an intermediate of the gas-phase oxidative addition Rh(acac)(CO) + CH4 → RhH(acac)(CH3)(CO) (singlet, with both the old and the new bonds; acac: acetylacetonate) was studied in PBE0-D3(BJ)//ωB97X-D3(BJ) (remark: not checked against measurements), where its enthalpy at 298 K relative to the separated reactants equals -58.9 kJ/mol. MoOBr adsorbed on Mo(111) was studied in rev-vdW-DF2, where its zero-point energy change on adsorption equals 0.04 eV, its net Bader charge on the adsorbate equals -1.06 e, its work function change on adsorption (one adsorbate per 1.2 nm²) equals 0.14 eV and its highest harmonic wavenumber of the adsorbate equals 519 cm-1. Ti(CH3NCH2) adsorbed on Si/Ti-terminated C54-TiSi2(131) (axes a < b < c) was studied in rev-vdW-DF2, where its net Bader charge on the adsorbate equals 0.38 e, its work function change on adsorption (one adsorbate per 1.11 nm²) equals -0.41 eV and its highest harmonic wavenumber of the adsorbate equals 3051 cm-1. Within r2SCAN+rVV10//rev-vdW-DF2, Ni(iPr-amd)2 adsorbed on Al/Ni-terminated NiAl(110) precovered with 12.2 Al per nm² (1.64 nm² cell, iPr-amd: N,N'-diisopropylacetamidinate) (remark: the same calculation in rev-vdW-DF2 missed its lab check on clean surfaces; it binds differently on the clean surface) is found to have a change in adsorption energy from the clean surface (positive if weaker) of 0.38 eV. Within r²SCAN, an In atom (neighbours O at 2.15, 2.17, 2.18, 2.18, 2.22 and 2.22 Å; nearest metal In at 3.14 Å; 2.91 Å from the defect) at interstitial H (charge +1; as a hydroxyl; nearest metals In at 2.5 Å, In at 2.6 Å, In at 2.8 Å, In at 2.9 Å and In at 2.9 Å) in amorphous In-Ga-Zn oxide (In:Ga:Zn = 10:1:1) (remark: not checked against measurements; a learned potential made the glass; the structure isn't a minimum in HSE06; includes a lasting rearrangement of the glass; without the cell's charged background, about 0.2 eV higher per unit of positive charge; with the core hole its sign may differ) is found to have an initial-state In 1s binding-energy shift (relative to its element's mean in the defect-free film) of -0.34 eV and an initial-state In 1s binding-energy shift (relative to the same atom without the defect) of -0.29 eV. Within ωB97M-V//ωB97X-D3(BJ), the gas-phase dissociation SnMeBr⁺ → SnMe⁺ + Br (remark: not checked against measurements) is found to have a dissociation energy at 0 K of 1.65 eV. Within RPBE//r2SCAN+rVV10, the reaction GeH4(g) → GeH3* + H* (dissociative adsorption; GeH3 goes to the Ge atom and H to the Si atom) at the two atoms of one dimer (bare Si and bare Ge) on clean Si(001)-(2×1) (2.36 nm² cell) (remark: not checked against measurements) is found to have an adsorption energy before reaction (negative if bound) of 0.06 eV and a reaction energy (from the separated reactants to the product) of -1.43 eV. Within r²SCAN, oxygen at the Σ7 (21-30)[0001] symmetric tilt grain boundary in hcp ruthenium (one solute atom per 0.61 nm²) (remark: not checked against measurements; the host has moments that may be an artifact) is found to have a free-surface segregation energy from an interstitial site in bulk Ru (negative if bound) (solute left where the cleavage finds it) of -4.04 eV. Within transition-state theory on r2SCAN-D4//PBE0-D3(BJ), the gas-phase reaction Cu(OiPr) → CuH + Me2CO (remark: not checked against measurements) is found to have a log10 of the high-pressure rate constant in s⁻¹ (200 °C) of 2.2, a log10 of the high-pressure rate constant in s⁻¹ (300 °C) of 4.2 and a log10 of the high-pressure rate constant in s⁻¹ (400 °C) of 5.6. Within rev-vdW-DF2, one Mn atom on a free-standing 1H-TaS$_2$ sheet with an O impurity on one S site of the upper surface (where it lands from below) is found to have a Bader charge of Mn of 0.85 e, a shortest Mn-S distance of 2.19 Å and a shortest Mn-Ta distance of 2.92 Å. Within r²SCAN, Li$_{\mathrm{i}}$ diffusion in bixbyite In$_2$O$_3$ [No. 206] (path: the lowest for long-range travel, charge +1) (remark: not checked against measurements) is found to have a lowest principal value of the saddle's elastic dipole less the ground state's orientation average (positive if it expands the crystal) of -4.8 eV, a middle principal value of the saddle's elastic dipole less the ground state's orientation average (positive if it expands the crystal) of 0.8 eV and a highest principal value of the saddle's elastic dipole less the ground state's orientation average (positive if it expands the crystal) of 2.3 eV. isolated Ni atom on substrate-free 1T-HfSe$_2$ single layer with a cross-layer Se vacancy pair on nearest-neighbour top and bottom sites was studied in RPBE on r2SCAN+rVV10 geometries (remark: the same calculation in r2SCAN+rVV10 missed its lab check; the empty opening is metastable), where its binding energy (at its deepest site, against the free atom, positive if bound) equals 4.61 eV, its energy relative to the free atom (at the transition state for passing through) equals -3.53 eV, its energy relative to an adatom on the pristine sheet (at its deepest site) equals -1.12 eV and its energy relative to an adatom on the pristine sheet (at the transition state for passing through) equals -0.04 eV.